[PBE] rhombohedral Mg4ZnO5 in R-3m, #166, ε_biax = +3% in the (10-10) plane: electron effective mass m* = 0.33 m_0
[PBE] cubic AgAl5Se8 in F-43m, #216, ε_biax = -3% in the (001) plane: electron effective mass m* = 0.14 m_0
[LAK] GeS, sheet: electron effective mass m* = 0.11 m_0
[PBEsol] monoclinic Y2GeSiO7 in Cm, #8: electron effective mass m* = 0.47 m_0
[r2SCAN] rock-salt CsCl in Fm-3m: electron effective mass m* = 0.41 m_0
[PBE] Ge3HfTi2O9 in P4/mmm: electron effective mass m* = 0.28 m_0
[r2SCAN] Ga3Al2P2Sb3 in Imm2 (remark: doubtful): electron effective mass m* = 0.13 m_0
[vdW-DF-C09] In3AlP2As2 in Cm, +2% biaxial strain in the (001) plane: electron effective mass m* = 0.05 m_0